Simulation summary

When a two-dimensional GeSe monolayer with the SnS-type lattice (at -2% strain along the armchair axis with the other axis held, uniform polarization reversal at fixed lattice, s is the path length over all atoms) is calculated with r2SCAN+rVV10 (remark: not checked against measurements), the armchair component of the metal polar displacement at path length s = 0.15 Å is 0.47 Å, the armchair component of the metal polar displacement at path length s = 0.37 Å is 0.32 Å, the armchair component of the metal polar displacement at path length s = 0.56 Å is 0.18 Å, the armchair component of the metal polar displacement at path length s = 0.82 Å is 0.02 Å and the armchair component of the metal polar displacement at path length s = 0.99 Å is 0.00 Å.